Computed values

ωB97X-D3(BJ) gives gaseous Pd(NH2)(acac)⁺ (doublet, cation of: (acetylacetonato)(amido)palladium) a Hirshfeld charge q(Pd) of 0.80 e, a Hirshfeld charge of the amido ligand of 0.17 e, a Hirshfeld charge on the acac ligand of 0.03 e, a Hirshfeld spin density on Pd of 0.19, an amido ligand spin population (Hirshfeld) of 0.80 and a Hirshfeld α−β spin population on acac of 0.01.